Computed values

crystal; symmetry; case; theory; remark; result
layered hexagonal (held flat) ZnO with Mg on 16.7% of the cation sites; -; stress-free, one quasi-random Zn40Mg8O48 cell; DFT (LDA); not checked against measurements; "cell parameter a 3.389 Å; c lattice parameter 4.358 Å"
N interstitial at a (011) twin boundary in C54-phase TiSi2; -; 3.53 at./nm² of solute, a < b < c; PBEsol + Landauer transport; the same calculation in r2SCAN missed its lab check on pure metals' clean boundaries; "ΔRA relative to the clean boundary 0.78 fΩ m²; area-normalized resistance 1.56 fΩ m²; average electron reflection coefficient 48.8 %; Landauer conductance per unit area 0.3132 ×10¹⁵ S/m²"
(110)-oriented RuAl with a clean surface; -; etch step CHF3(g) → CHF2 (on 2 Ru) + F (on 1 Al and 1 Ru) (CHF3 breaking its C-F bond), lateral cell area of 1.00 nm²; r2SCAN+rVV10; r2SCAN+rVV10's magnetism here may be an artefact; "transition-state Bader charge of the reacting Al atom 2.06 e; transition-state Bader charge of the reacting C atom 1.53 e; transition-state Bader charge of the reacting F atom -0.81 e"
TiO2:Ca (rutile, 2 Ca_Ti + 2 V_O in 8 f.u.); -; lowest arrangement found, stress-free, space group Ima2; DD-PBE0 on r2SCAN+rVV10 geometries; "not checked against measurements; the rutile cell is probably only metastable; the rutile cell is partly reconstructed"; theoretical band-gap energy 4.49 eV
ordered In0.125Al0.875N; No. 8; hydrogen in an interstitial position, chemically ordered alloy, elemental reservoirs (Δμ_i = 0 for all species); r2SCAN with HSE06 band edges; "a lower state may be missing; not checked against measurements"; "defect formation energy with E_F halfway between the VBM and CBM 0.64 eV; stable charge state q at midgap E_F 1 e"
Al2O3 on 4H-SiC(0001); -; "C atom (bonded to 3 Si at 1.86 to 1.90 Å and 1 Al at 1.99 Å; 0.8 Å into the 4H-SiC from the interface at the C face (000-1) of 4H-SiC) in a stack"; PBEsol ΔSCF on HSE06 geometries; "atoms' shifts narrowly missed their lab check; one small model of the interface"; "E_B − ⟨E_B⟩ for C 1s (average taken inside the 4H-SiC) 0.01 eV; C 1s ΔBE (initial state only, vs. 4H-SiC interior average) -0.05 eV; final-state (relaxation) component of the C 1s chemical shift referenced to the mean peak position inside the 4H-SiC 0.06 eV"
OH-terminated amorphous SiO2 (4.1 OH nm⁻²); -; "reaction O-H* + AlMe2(OiPr) → O-AlMe(OiPr)* + CH4 (AlMe2(OiPr) = isopropoxodimethylaluminium) at a full inhibitor layer of (dimethylamino)trimethylsilane (bound by SiMe3(NMe2) + H* → SiC3H9* + C2H7N; 2.8 per nm²), 1.45 nm² supercell, gas pressure 10 Pa"; transition-state theory on rev-vdW-DF2//r2SCAN+rVV10; "not checked against measurements; one patch of a glass that a learned potential made; the slab has a lower form; with estimated vibrations"; "log10 of the net rate per site in s⁻¹ at 150 °C, ignoring competing reactions -9.9; log10 of the net rate per site in s⁻¹ at 250 °C, ignoring competing reactions -8.8; log10 of the net rate per site in s⁻¹ at 350 °C, ignoring competing reactions -8.1"
a-InZnO (In:Zn = 1:1); -; "Zn atom (bonded to 4 O; 3.87 Å from the defect) at an O vacancy (charge +2; the missing O was bonded to 1 In and 3 Zn; nearest metals Zn at 2.0 Å, Zn at 2.2 Å, Zn at 2.5 Å, In at 2.6 Å and Zn at 3.4 Å)"; DFT-r2SCAN; "such values missed their lab check; a learned potential made the glass"; "⁶⁷Zn quadrupolar coupling constant C_Q 11.2 MHz; η (EFG) 0.24"
Ru(cymene)(chd) adsorbed on Ru(10-15) precovered with 5.9 O per nm²; -; 1.69 nm² cell, chd: 1,3-cyclohexadiene, cymene: p-cymene; rev-vdW-DF2; "this method missed its lab check on clean surfaces; the layer rearranges into a higher form than its reference, and a lower one may exist; an adsorbed state may be short-lived; it may split as it lands; the search may have missed a lower arrangement of the layer"; "adsorption energy ΔE_ads (exothermic negative) -2.77 eV; adsorption energy penalty vs. the clean surface (positive = weaker binding) 2.89 eV"
substitutional N at the O site in a-InGaZnO with In:Ga:Zn = 2:2:1; -; where the host O atom was bonded to Zn at 2.13 Å and to In at 2.12, 2.19 and 2.25 Å; DFT-HSE06; "a learned potential made the glass; not checked against measurements, and a related check on crystals missed; a single hole may be bound too weakly; one site in one model"; defect correlation energy U_eff -0.63 eV
InGaZnO4 quenched into the amorphous state at 270 K ps⁻¹; -; O atom (of those within 4 Å) whose 1s level changes most at an O vacancy (charge +2); LAK with a full core hole on r2SCAN geometries; "such values missed their lab check; a learned potential made the glass; some sites aren't minima in HSE06; some sites include a lasting rearrangement of the glass"; "mean O K-edge centroid energy for 16 sites (528–548 eV window, 1 eV broadening, calibrated against the experimental ZnO peak) 538.51 eV; lowest of 16 site-resolved oxygen K-edge absorption centroids (taken from 528 to 548 eV, spectra broadened by 1 eV and calibrated to the experimental ZnO peak) 538.05 eV; max E_centroid across 16 sites for O K-edge XAS (528–548 eV, 1 eV broadening, calibrated on the measured ZnO peak) 538.80 eV; 1σ spread of the O K-edge absorption centroid over 16 sites 0.23 eV; O K-edge XAS centroid (528–548 eV, 1 eV broadening, calibrated to the measured ZnO peak), averaged over the 3 sites bonded to 1 In and 2 Ga 538.43 eV; center of gravity of the O K-edge absorption from 528 to 548 eV (mean of the 4 sites coordinated to 1 In, 1 Ga and 2 Zn, with 1 eV broadening, energy scale calibrated to the measured ZnO peak) 538.44 eV"
Hf0.5Zr0.5O2:Sc (12.5 cat%) in the monoclinic P21/c phase with compensating V_O on 3.12% of sites; -; on a (111) polar-phase template at +2% epitaxial strain, in its own energetically favored orientation, one Hf14Zr14Sc4O62 quasirandom configuration; HSE06 on r2SCAN+rVV10 geometries; not checked against measurements; theoretical band-gap energy (counting any defect levels) 5.12 eV